{"formula": "Hf6Ta2Si2GeC", "sg": "C2", "xc": "optB86b-vdW", "remark": "doubtful: it includes the strain energy of another functional's geometry", "mixing energy relative to Hf3TaSiGe and Hf3TaSiC in the Aem2 structure [meV atom⁻¹]": 52.38}